Computed values

| crystal | space group | system | functional | remark | result |
|---|---|---|---|---|---|
| loss of one H atom from adsorbed C₂H₄ to the Ir(211) surface, leaving CH₂CH* and H* | - | - | RPBE//rev-vdW-DF2 | not checked against measurements | reaction energy with each species adsorbed separately -0.34 eV |
| borophosphosilicate glass with three B and two P to 14 Si (modelled as Si28B6P4O75) | - | reaction P-O + H2O → P-OH + H-O of one molecule with one P-O bond, mean over 3 typical bonds | r2SCAN on r2SCAN+rVV10 geometries | barely checked against measurements; the glass is a bond-switching model; probably about 0.2 eV too low, to judge by coupled cluster on molecules; the H passes by way of another atom; includes the molecule's move from another atom, where it may react more easily; at some sites a higher saddle may lie on the way | transition-state energy above the molecule's lowest state beside the bond 1.87 eV |
| aqueous SiH₂(NH₂)-NHSiH₃ + H₃O⁺ reaction (acid hydrolysis of the Si–N bond, cluster model of hydrogen-rich nitride or polysilazane) | - | 3 further explicit waters, etchant at 1 mol/L, associative path | PBE0-D3(BJ)/SMD//B3LYP-D4 | this method missed its lab check; probably overstates the barrier, as another protonated group would leave first; rough, as its top isn't a saddle; ωB97M-V's Si-N barriers are far below those from measured etch rates | largest free energy barrier at 25 °C measured from the reactants or any preceding minimum 24.5 kJ/mol; log10 k (Eyring, per bond, k in s⁻¹, 25 °C, 1 M etchant) 8.5 |
| Al(iPr-amd)I adsorbed on Al-terminated θ-CuAl2(001) | - | iPr-amd: N,N'-diisopropylacetamidinate | rev-vdW-DF2 | - | work-function difference between the surface with and without the adsorbate, one adsorbate per 1.83 nm² -0.05 eV; wavenumber of the stiffest harmonic adsorbate mode 3059 1/cm |
| monoclinic ordered Hf₀.₅Zr₀.₅O₂ | #7 | Y atom occupying a Hf lattice site, net spin 1 μB at charge 0 and 0 μB at charge -1 | DD-r2SCAN | the same atoms are lower as another defect; the host itself traps this carrier about as well | (-/0) CTL above the VBM 0.99 eV; (-/0) CTL below the CBM 5.34 eV |
| a-InGaZnO (In:Ga:Zn = 2:2:1) | - | In atom (bonded to 5 O at 2.02 to 2.44 Å), defect-free, quenched sample 8 | r2SCAN with semicore states | such values missed their lab check, which had only other elements; a learned potential made the glass | ¹¹⁵In quadrupolar coupling constant C_Q -372 MHz |
| adsorbate-free Mo(110) surface | - | ordered monolayer of the alkyne C14H26 (R-C≡CH → RCC* + ½ H2, R = dodecyl), 4.09 molecules per nm², 2 per cell | rev-vdW-DF2 | - | count of tail torsion angles in the gauche state 0 per cell; average number of bonds anchoring the adsorbate to the surface 6 per molecule; mean molecule–substrate carbon–molybdenum bond distance 2.22 angstrom |
| gas-phase reaction Ni(C2H4)(CO)3 → Ni(CO)3 + C2H4 | - | - | ωB97M-V//PBE0-D3(BJ) | this method missed its lab check | bond dissociation enthalpy at 298 K 62.3 kJ/mol; Gibbs free energy of reaction at 298 K and 1 bar 19 kJ/mol; Gibbs free energy of reaction at 500 K and 1 bar -12 kJ/mol; Gibbs free energy of reaction at 700 K and 1 bar -42 kJ/mol |